DFT results

Al$_{3}$As$_{2}$Sb [Cm]; SevenNet-l3i5 (machine-learned potential); lowest zone-center optical phonon frequency (negative if imaginary) 55.58 cm-1
yuanjiangite (AuSn), sheared by +4.5% between the [0001] and [11$\bar{2}$0] axes; GGA-PBE (remark: doubtful: the differences between the cells may be largely numerical noise or rounding; without LO-TO splitting); top zone-centre optical mode 151 cm-1
Bi3InS3Se3 [R3m], -1% biaxial strain in the (001) plane; DFT-LDA; electron effective mass m* 0.17 m_e
BaCd$_{2}$Sb$_{2}$ [P$\bar{3}$m1]; vdW-DF (remark: without LO-TO splitting); top zone-centre optical mode 118 cm-1
LuYAl2O6 [P4/mmm]; HSE06@PBE; calculated E$_{g}$ 4.79 eV
BiSbI6, sheet, -1% uniaxial strain along a shortest lattice vector; GGA-PBE; E$_{vac}$ − E$_{VBM}$ 6.33 eV
MoSi2-type Hf$_{2}$Cu; GGA-PBEsol (remark: doubtful: differences from other cells or methods may come from unequal k-meshes, smearings or other settings; without LO-TO splitting); top zone-centre optical mode 164 cm-1
AgLi$_{3}$Se$_{2}$ [R$\bar{3}$m]; GGA-PBE (remark: doubtful); electron effective mass m* 0.19 m_e